Simulation summary

With r²SCAN+rVV10, we obtain for a freestanding Hf0.5Zr0.5O2 membrane with (101) faces and 8 cation layers, derived from the polar oIII polymorph (Pca2_1) (polar along c, Hf and Zr ordered in alternate layers, after adsorption of 2 H2O on each face of the 37 Å² cell) (remark: not checked against measurements; it may have no barrier to the lower form; sensitive to the arrangement of H; only metastable; the k-mesh can miss a band edge) an electron affinity (from the bulk band edge, polarization's positive face) of 0.40 eV and an electron affinity (from the bulk band edge, polarization's negative face) of 3.39 eV.
Calculations on the gas-phase dissociative ionization e⁻ + AlFCl → AlCl⁺ + F + 2 e⁻ with CCSD(T)//ωB97X-D3(BJ) (remark: not checked against measurements) yield a thermochemical threshold energy at 0 K of 13.88 eV.
With PBE0-D3(BJ)/SMD//B3LYP-D4, we obtain for the aqueous reaction of HF2⁻ and NH4⁺ with Si(OH)3-NHSiH3 (a model cluster for Si3N4) that breaks the Si–N bond (with 3 extra waters treated explicitly, 1 mol L⁻¹ preassembled etchant, via an associative path other than the lowest path identified) (remark: this method missed its lab check; ωB97M-V's Si-N barriers are far below those from measured etch rates) a Gibbs energy barrier at 25 °C (largest rise from the reactants or any minimum reached first) of 59.8 kJ/mol.
With rev-vdW-DF2, we obtain for surface decomposition of AlH3Cl* to AlH3* + Cl* on the Al termination of RuAl(100) a Al-Cl distance in the transition state (breaking bond) of 3.92 Å, a magnitude of the transition state's imaginary frequency (rigid slab) of 26 cm-1, a net Bader charge on the adsorbate in the transition state of -1.29 e and a zero-point correction to the forward barrier of -0.07 eV.
With r2SCAN meta-GGA, we obtain for substitutional hydrogen on an oxygen site, H_O, in amorphous indium gallium zinc oxide (In:Ga:Zn = 10:1:1) (charge 0, H coordinated by Ga at 1.64 Å and In at 2.16 Å, nearest-neighbour O of H at 2.61 Å) (remark: a learned potential made the glass) a Bader charge of H of -0.50 e.
With r²SCAN with a full core hole, we obtain for an O atom (neighbours Zn at 1.92 Å (which has 4 O), Zn at 2.03 Å (4 O), In at 2.09 Å (6 O), In at 2.28 Å (6 O); 1.77 Å from the defect) at an O vacancy (charge +2; the missing O was bonded to 1 In, 1 Ga and 2 Zn; nearest metals Zn at 1.6 Å, In at 2.3 Å, Zn at 2.3 Å, Ga at 2.7 Å and In at 3.4 Å) in amorphous phase of InGaZnO4 (270 K/ps quench) (remark: such values missed their lab check; a learned potential made the glass) a shift of the onset of the O K-edge absorption (relative to the same atom without the defect) of 0.54 eV and a shift of the centroid of the O K-edge absorption (relative to the same atom without the defect) of 0.03 eV.
Calculations on CH3CHCHCH2(a) → CH2CHCHCH2(a) + H(a) on the Ir(211) facet with RPBE//rev-vdW-DF2 yield an activation barrier from the adsorbed reactant of 0.48 eV.
Calculations on In4K (#139) (at the r2SCAN equilibrium geometry) with LAK yield a ballistic conductance per area (across the (001) plane) of 0.156 ×10¹⁵ S/m², a ballistic conductance per area (across the (100) plane) of 0.389 ×10¹⁵ S/m², a ballistic conductance per area (across the (110) plane) of 0.370 ×10¹⁵ S/m², a ballistic conductance per area (across the (101) plane) of 0.368 ×10¹⁵ S/m² and a ballistic conductance per area (across the (111) plane) of 0.358 ×10¹⁵ S/m².
With B3LYP-D4/C-PCM with no outer waters, we obtain for the aqueous [MoO3F(OH)]²⁻ ion (distorted trigonal bipyramidal, singlet) a O-H bond length of the most positive H of 0.971 Å, a zero-point energy of 61.6 kJ/mol and a coordination number of Mo of 5.
Calculations on the reaction O-H* + RuO4 → O-RuO3(OH)* at a full inhibitor layer of butyltrihydroxysilane (bound by Si(nBu)(OH)3 + H* → SiC4H11O2* + H2O; 2.8 per nm²) on a-SiO2 (4.1 OH/nm²) (A = 1.45 nm² per cell) with r²SCAN+rVV10 (remark: one patch of a glass that a learned potential made; the slab has a lower form) yield a reacting H-O distance at the transition state (shorter of two) of 1.08 Å, a reacting H-O distance at the transition state (longer of two) of 1.37 Å and a reacting Ru-O distance at the transition state of 2.22 Å.
With one-shot HSE06 on r²SCAN+rVV10 orbitals and geometries, we obtain for an unsupported 8-cation-layer HfO2 (112) slab cleaved from the tetragonal P42/nmc phase (hkl in the 3.6 × 3.6 × 5.2 Å cell setting, NH-for-O substitution at 1 per 36 Å² on each face) (remark: not checked against measurements; it may have no barrier to the lower form; sensitive to the arrangement of H; only metastable; the k-mesh can miss a band edge) an electron affinity (from the bulk band edge, mean of both faces) of 1.72 eV.
Calculations on the reaction Ge2H6(g) + H* → GeH3* + GeH4(g) (exchange with a surface group; the molecule's Ge atom gives one of its own H atoms to the leaving group, and takes the surface's) at a surface Si atom on biaxially strained H-covered Si(001)-(2×1), ε = +3.0% (A = 2.51 nm² per surface cell) with transition-state theory on HSE06-D3(BJ)//r²SCAN+rVV10 (remark: not checked against measurements) yield a log10 of the rate of crossing the barrier in s⁻¹ (from the gas at 1 Torr, per free site, 400 °C) of -5.8, a log10 of the rate of crossing the barrier in s⁻¹ (from the gas at 1 Torr, per free site, 600 °C) of -3.6, a log10 of the rate of crossing the barrier in s⁻¹ (from the gas at 1 Torr, per free site, 800 °C) of -2.3, a log10 of the rate of crossing the barrier in s⁻¹ (from the gas at 1 Torr, per free site, 1000 °C) of -1.3, a log10 of the rate constant of crossing the barrier in s⁻¹ (from the adsorbed state, 400 °C) of 1.2 and a log10 of the rate constant of crossing the barrier in s⁻¹ (from the adsorbed state, 600 °C) of 4.1.